Simulation summary

| Crystal | Symmetry | System | Method | Remark | Summed spin population Σρ(Hf) [electrons] | Summed spin population Σρ(O) [electrons] | Summed spin population Σρ(Si) [electrons] | Summed spin population Σρ(Sn) [electrons] |
|---|---|---|---|---|---|---|---|---|
| monoclinic hafnium oxide | No. 14 | Sn_Hf–Si_Hf pair, q = -1, S = 1/2, approximately C1 symmetry | HSE06 hybrid DFT | this charge is never the stable one | 0.05 | 0.53 | 0.01 | 0.42 |